Simulation summary

Calculations on the short-circuited TiN(111)/Pca2_1-Hf0.5Zr0.5O2(001)/TiN(111) heterostructure with each electrode terminated by its Ti plane (8 cation planes thick, ordered alloy, rock-salt TiN strained to fit the film, abrupt single-domain model, polarization counted from cubic fluorite, with 1/2 O removed and 1/2 N added for each outermost cation at its top interface, at the top electrode) with LDA on r²SCAN+rVV10 geometries (remark: the same calculation in r2SCAN+rVV10 missed its lab check; includes any change in the interface's bonding) yield a ΔΦB for electrons (P away from electrode − P toward electrode) of 0.55 eV.
With HSE06 on r²SCAN+rVV10 geometries, we obtain for (Sc, Mo):ZrO2, antipolar orthorhombic Pbca, Sc/(all cations) = 12.5%, Mo/(all cations) = 6.25% (no applied stress, one SQS realization with cell contents Zr26Sc4Mo2O64) (remark: not checked against measurements) a relative energy with respect to the ferroelectric Pca2_1 phase of 6.7 meV per formula unit.
Calculations on substitutional Au on the Al site (Au_Al) in AlSb (aluminum antimonide) in F-43m (under the most favourable growth conditions for the dopant, Δμ_Au = -0.42 eV and Δμ_Al = -0.48 eV relative to the elemental phases) with r²SCAN+rVV10 with HSE06 band edges (remark: the defect may not keep this charge in a larger cell; not checked against measurements) yield a formation energy in the +1 charge state with the Fermi level at the valence band maximum of 2.05 eV.
Calculations on V_O defect in the interface region of a-HfO2 on a-In2O3 (distance to interface 1 = 5.4 Å, in a-HfO2, Hf coordination number 2) with TASK (remark: one site in one model; one charge is only metastable; a nearby site is lower; a lower state of another sort isn't counted; not converged with the cell's size; a lower structure may be missing; the same calculation in HSE06 missed its lab check) yield an Et − Ev (+2/+1), a-In2O3 of 3.36 eV and an Et − Ev (+2/0), a-In2O3 of 3.15 eV.
With RPBE//rev-vdW-DF2, we obtain for the reaction Si2H6* + F* → SiH3SiH2* + HF* on Si-terminated PtSi(011) (axes b < a < c) precovered with 5.1 F per nm² (1.58 nm² of surface per periodic cell) (remark: the surface itself rearranges; only an estimate, as no saddle converged; the clean surface's value is doubtful) a change in apparent activation energy relative to the clean surface, both measured from the gas phase of 2.20 eV.
Calculations on an O atom (bonded to 2 Si at 1.61 to 1.62 Å with an angle of 156°; 4.1 Å from the defect's centre; 0.3 Å into the amorphous SiO2 from the interface) at a Si vacancy with added 3 H (charge +1; 3.3 Å into the Si from the interface) in a stack of SiO2 film on the Si(001) substrate in model 3 with HSE (remark: one small model of the interface) yield a q_O (IAO, ground state) of -0.91 e.
Calculations on a defect pair of substitutional Sc on the Hf site and substitutional Zr on the Hf site (Sc_Hf–Zr_Hf) in monoclinic hafnia (charge +1, spin 1, about C1 symmetry, nucleus: O with 1 Zr at 2.04 Å, 1 Hf at 2.07 Å and 1 Sc at 2.16 Å, 2.56 Å from the atom with the most spin) with DD-PBE0 on HSE06 geometries yield an isotropic hyperfine interaction with the oxygen-17 nucleus of -6.49 MHz, an axial component of the ¹⁷O hyperfine tensor, (A∥ − A_iso)/2 of -7.40 MHz, a ¹⁷O CQ of -1.60 MHz and a N↑ − N↓ in the atom's Voronoi cell of 0.088 electrons.
Calculations on an As atom (bonded to 1 Al at 2.50 Å, 1 Ga at 2.53 Å, 1 As at 2.54 Å and 1 In at 2.73 Å; 0.0 Å from the defect's centre; 1.1 Å into the In0.5Ga0.5As from the interface) at an As dangling bond (backed by one Al, one Ga and one In) (charge +1; 1.1 Å into the In0.5Ga0.5As from the interface) in a stack of Al2O3 film on the As-terminated In0.5Ga0.5As(001) substrate with HSE06 ΔSCF (remark: atoms' shifts narrowly missed their lab check; one small model of the interface; the alloy is an ordered stand-in) yield an As 3d CLS vs. the same atom with the defect absent of 0.42 eV.
Calculations on an isolated Bi atom on a single WSe2 layer with GGA-PBEsol (remark: the same calculation in r2SCAN+rVV10 missed its lab check on metal adatoms; a closer site of lower spin may have been missed) yield an Ead, free-atom reference (negative for exothermic adsorption) of -0.260 eV.
Calculations on the reaction Ru(dmpd)2* → Ru(dmpd)* + dmpd* on Ru(0001) precovered with 1.3 dmpd per nm² (1.59 nm² cell, dmpd: 2,4-dimethylpentadienyl) with rev-vdW-DF2 (remark: this method missed its lab check on clean surfaces' barriers; the saddle is mainly another motion than the bond's breaking) yield an activation barrier relative to the adsorbed reactant of 1.11 eV.
With r²SCAN, we obtain for an added Ni atom in a-TiSi2O6 (total charge 0, sample mean over the set of cells) (remark: a learned potential made the glass) a Bader charge of nickel (Ni) at the beginning of the diffusion hop of 0.37 e, a net spin moment at the initial site of the migration path of 0.0 μ_B, a shortest interatomic distance to Ni in the initial state of migration of 1.77 Å and a strain energy of the amorphous host at the initial state of the hop of 1.11 eV.
Calculations on an O atom (bonded to 4 Zn; 3.12 Å from the defect) at interstitial H (charge +1; as a hydroxyl; nearest metals Zn at 2.3 Å, Zn at 2.4 Å, Zn at 2.6 Å, Zn at 2.7 Å and Zn at 2.8 Å) in amorphous indium-zinc oxide (1:5 In:Zn) with r²SCAN (remark: such values missed their lab check; a learned potential made the glass; includes a lasting rearrangement of the glass) yield a ¹⁷O quadrupolar coupling constant C_Q of 2.61 MHz and a quadrupolar asymmetry parameter ηQ of 0.30.
Calculations on the reactant complex of the gas-phase reaction Ru(acac)2(CO) + SiH3NHSiH3 → RuH(N(SiH3)2)(acac)2(CO) (singlet; second reactant: a molecular model of an imide bridge; surface modeled: silicon nitride; acac: acetylacetonate) with r²SCAN-D4//ωB97X-D3(BJ) (remark: not checked against measurements) yield a relative enthalpy ΔH at 298 K (isolated reactants taken as zero) of -99.4 kJ mol⁻¹.
Calculations on the reaction HfH2* + 2 F* → Hf vacancy + HfH2F2(g) at a top Hf atom (originally bonded to 6 F) on HfF4 surface with (-111) orientation (simulation cell with a 1.78 nm² cross-section parallel to the surface) with RPBE//r²SCAN+rVV10 (remark: not checked against measurements) yield an etch product desorption energy of 1.61 eV.
Calculations on an O atom (bonded to 2 Ga and 1 Zn; 3.16 Å from the defect) at an O vacancy holding one H (charge -1; as H on metal; the missing O was bonded to 3 Ga; nearest metals Ga at 1.6 Å, Ga at 1.7 Å, Ga at 2.1 Å, Ga at 3.2 Å and Ga at 3.6 Å) in amorphous gallium-zinc oxide (5:1 Ga:Zn) with LAK on r²SCAN geometries (remark: such values missed their lab check; a learned potential made the glass; metals trap two of the electrons) yield a ¹⁷O quadrupolar coupling constant C_Q of 4.17 MHz.
With r²SCAN with HSE06 band edges, we obtain for an interstitial Si atom (Si_i) in luzonite Ga0.75Al0.25As in P-43m (chemically ordered alloy, growth conditions giving the lowest formation energy, Δμ(Si) = 0 eV with respect to elemental Si) (remark: a lower state may be missing; an unsure finite-size correction; not checked against measurements) a formation energy in the +3 charge state with the Fermi level at the valence band maximum of 2.58 eV.
Calculations on the band of the N-C stretch of CH2 bonded to C and N (mixed with the N-C stretch of CH3 bonded to N; one mode per cell) at the reacting site before the step O-H* + (O)2Hf(NEtMe)2* → (O)3Hf(NEtMe)* + HNEtMe (earlier: Hf(NEtMe)4 binds at O-H and loses NEtMe as HNEtMe, then the grafted group loses NEtMe as HNEtMe to another O-H) on SiO2 (amorphous, surface OH: 4.1 nm⁻²) (cell covering 1.5 square nanometres) with r²SCAN+rVV10 (remark: not checked against measurements; one small patch, and a learned potential made the glass) yield an IIR per cell (E ⊥ surface) of 0.6 km/mol.
Calculations on the band of the Si-Si stretch of SiH3 bonded to Si (mixed with the motion of the slab's own bonds; one mode per cell) at the reacting site after the step Si2H6(g) → SiH3* + SiH3* (at the two atoms of one dimer (bare Si and bare C)) on otherwise H-terminated Si(001)-2×1 (cell covering 2.4 square nanometres) with r²SCAN+rVV10 (remark: the product may have lower forms; less sure, as it couples to atoms that were held) yield a harmonic vibrational wavenumber ν̃ of 452 cm-1 and a harmonic frequency with H replaced by D of 452 cm-1.
Calculations on the BBr2I + HI → BBrI2 + HBr protolysis transition state in the gas phase (singlet PES) with ωB97X-D3(BJ) yield an absolute frequency of the imaginary mode of 886 cm-1, an internuclear distance R(Br–I) of the additional bond between the two reactant fragments of 3.26 Å, an order of the additional bromine-iodine bond between the two reacting species from Mayer analysis of 0.13 and a net charge of the first reactant fragment from Hirshfeld population analysis of -0.16 e.
With ωB97M-V/SMD//B3LYP-D4, we obtain for the aqueous oxidation of the Si-H bond of SiH(GeH3)2-H (a cluster model of SiGe) by H2SO5 (3 further explicit waters, etchant at 1 mol/L, its parts already together, one-step oxidation) (remark: this method missed its lab check; B3LYP-D4 and ωB97M-V disagree, so the saddle may be misplaced; probably too high, as this functional overestimates saddles with a long O-O bond) a Gibbs free energy of activation ΔG‡ at 25 °C for the greatest climb from the reactants or any previously reached minimum of 139.3 kJ mol⁻¹ and a log10 k (Eyring, per bond, k in s⁻¹, 25 °C, 1 M preassociated etchant) of -11.6.
Calculations on Ta on Al's site in α-Al2O3 in R-3c (neutral, 2 unpaired electrons, 1e20 defects/cm³) with r²SCAN + T-matrix and Boltzmann transport (remark: this method missed its lab check; leaves out scattering by the defect's spin or reorientation) yield a mean defect scattering rate of 2 THz phonons of 8.1 ns⁻¹, a mean defect scattering rate of 3 THz phonons of 160 ns⁻¹, a mean defect scattering rate of 4 THz phonons of 540 ns⁻¹, a mean defect scattering rate of 6 THz phonons of 190 ns⁻¹, a mean defect scattering rate of 8 THz phonons of 140 ns⁻¹ and a mean defect scattering rate of 12 THz phonons of 160 ns⁻¹.
With r²SCAN, we obtain for substitutional Sr on the Al site (Sr_Al) in CuAu-I Ga0.5Al0.5As (alloy with an ordered atomic arrangement) a QTAIM charge of the Sr atom with the defect in the -1 charge state of 1.40 e.
Calculations on the aqueous cleavage of the Ge-Si bond of Ge(SiH3)(OH)F-SiH3 (a cluster model of SiGe) by HF (3 further explicit waters, etchant at 1 mol/L, an alternative to the lowest path found, associative path) with LC-ωPBE-D3(BJ)/SMD//B3LYP-D4 (remark: this method missed its lab check; ωB97M-V's barriers for Ge and SiGe are far above those from measured etch rates) yield a Gibbs free energy of activation ΔG‡ at 25 °C for the greatest climb from the reactants or any previously reached minimum of 174.9 kJ mol⁻¹.
Calculations on a defect pair of substitutional N on the O site and substitutional Sc on the Hf site (N_O–Sc_Hf) in ordered Hf0.5Zr0.5O2 in Pc (polar orthorhombic phase, Hf and Zr in alternate (001) planes, charge +1, spin 1/2, on the O site with 2 Hf and 1 Zr at a mean 2.11 Å, about C1 symmetry, nucleus: O with 2 Zr at 2.04 to 2.15 Å and 1 Hf at 2.09 Å, 2.58 Å from the atom with the most spin) with HSE yield an oxygen-17 hyperfine interaction tensor eigenvalue closest to zero of -4.01 MHz, a ¹⁷O principal hyperfine coupling constant (middle by magnitude) of -4.34 MHz, a largest-magnitude principal value of the ¹⁷O hyperfine tensor of -19.0 MHz and a core contribution to the ¹⁷O Fermi contact term of 3.89 MHz.
Calculations on an added O atom (bonded to 6 Ti at 2.22 to 2.25 Å; 3.5 Å into the electrode from the electrode's outer plane that the polarization points towards) at O on N's site (3.5 Å into the electrode from the electrode's outer plane that the polarization points towards) in a stack of TiN(111)/o-Hf0.5Zr0.5O2/TiN(111) capacitor with 5.6 excess O atoms/nm² with r²SCAN ΔSCF (remark: atoms' shifts narrowly missed their lab check; one small model of the interface; the oxide has a head-to-head domain wall) yield an O 1s BE (vs. EF, calibrated to one measured line) of 531.26 eV.
Calculations on interstitial O near the interface of amorphous HfO2 on amorphous InGaZnO4 (5.5 Å into the amorphous HfO2 from interface 2, bonded to 2 Hf + 1 O at charge +2, bonded to 3 Hf at charge -2) with HSE (remark: one site in one model; the defect moves or rebonds away from this site; this method missed its lab check; includes rebonding) yield a ΔQ = (Σ mi ΔR_i²)^½ between charge states +2 and 0 of 15.8 amu^½ Å.
With r²SCAN, we obtain for a Zn atom (bonded to 5 O; 2.93 Å from the defect) at an O vacancy holding one H (charge -1; as H on metal; the missing O was bonded to 1 In, 1 Ga and 2 Zn; nearest metals In at 1.6 Å, Ga at 1.6 Å, Zn at 2.5 Å, Ga at 2.9 Å and Zn at 2.9 Å) in amorphous In-Ga-Zn oxide (In:Ga:Zn = 1:1:2) (remark: such values missed their lab check; a learned potential made the glass; metals trap two of the electrons, and in HSE06 such forms are almost never as stable as charge +1) a ⁶⁷Zn C_Q of 14.8 MHz and a quadrupolar asymmetry parameter ηQ of 0.84.
With harmonic transition-state theory on optB88-vdW//rev-vdW-DF2, we obtain for the reaction SiCl4* → SiCl3* + Cl* on Si-terminated tetragonal WSi2(112) precovered with 7.2 N per nm² (1.24 nm² cell) (remark: the same calculation in rev-vdW-DF2 missed its lab check on clean surfaces' barriers; the surface itself rearranges; the barrier may be too high, as the path starts above the reactants' lowest state; the saddle has no imaginary mode on a rigid slab; the layer rearranges into a higher form than its reference, and a lower one may exist) a log₁₀ of the forward rate constant kf (s⁻¹) at 200 °C of -1.0, a log₁₀ of the forward rate constant kf (s⁻¹) at 300 °C of 1.3, a log₁₀ of the forward rate constant kf (s⁻¹) at 400 °C of 2.9 and a log10 of the reverse rate constant in s⁻¹ at 300 °C, per site at unit coverages of -9.7.
Calculations on an O vacancy with added H (charge +3; 0.6 Å into the amorphous Al2O3 from the interface; nearest its centre are H at 0.0 Å, O at 1.0 Å and O at 1.4 Å) in a stack of a-Al2O3 on a-SiO2 with PBEsol on HSE06 geometries (remark: atoms' shifts narrowly missed their lab check; one small model of the interface; includes a wider rearrangement of the stack; atoms move off their sites; the passivant doesn't stay bonded at the defect) yield an initial-state O 1s binding energy shift due to the defect, for a single atom 2.7 Å from the defect centre of 1.68 eV, a defect-induced initial-state O 1s binding-energy shift for one atom 2.8 Å from the defect center (lower-valued of 2 site types at that distance) of 1.32 eV, a defect-induced O 1s BE shift without final-state effects (one atom 2.8 Å from the defect center, higher signed value of the 2 site types there) of 2.06 eV, an initial-state O 1s binding energy shift due to the defect, for a single atom 2.9 Å from the defect centre of 1.30 eV, an initial-state O 1s binding energy shift due to the defect, for a single atom 3.1 Å from the defect centre of 2.11 eV and a defect-induced initial-state O 1s binding-energy shift for one atom 3.2 Å from the defect center (lower-valued of 2 site types at that distance) of 1.68 eV.
With binary-encounter-Bethe (BEB) theory on G0W0 levels//ωB97X-D3(BJ), we obtain for gaseous InHBr (name: bromohydridoindium) (remark: not checked against measurements) a 70 eV total electron ionisation (EI) cross-section of 9.47 Å², a 100 eV total electron ionisation (EI) cross-section of 8.94 Å², a 200 eV total electron ionisation (EI) cross-section of 6.96 Å², a 500 eV total electron ionisation (EI) cross-section of 4.12 Å² and a 1000 eV total electron ionisation (EI) cross-section of 2.52 Å².
Calculations on a C dangling bond (backed by three Si) near the interface of nitrided SiO2 on the polar faces of 4H-SiC (0.9 Å into the 4H-SiC from interface 2, the C face, (000-1), of 4H-SiC against nitrided SiO2, total charge 0, reaction: C-H + H′2 → C-H′ + HH′) with HISS (remark: one path at one site in one model; the same calculation in HSE06 missed its lab check) yield an ETS − EIS of 2.75 eV, a reverse energy barrier of 2.75 eV and a ΔE = E_final − E_initial of 0.00 eV.
With r²SCAN, we obtain for an O atom (bonded to 1 Ga and 2 Zn; 2.86 Å from the defect) at interstitial H (charge -1; as H on metal; nearest metals In at 1.8 Å, Zn at 2.1 Å, Ga at 2.7 Å, Zn at 3.1 Å and Ga at 3.5 Å) in a-InGaZnO (In:Ga:Zn = 3:2:1) (remark: such values missed their lab check; a learned potential made the glass; usually not the lowest form at this charge) a ¹⁷O quadrupolar coupling constant C_Q of 4.73 MHz and a quadrupolar asymmetry parameter ηQ of 0.15.